Within HISS, H_i in a-In-Ga-Zn-O (In:Ga:Zn = 1:1:4) (156-atom sample no. 5) (remark: a learned potential made the glass; the activation energy is too high, to judge by measurements) is found to have a percolation barrier for migration, referenced to the deepest site, charge +1 of 1.63 eV.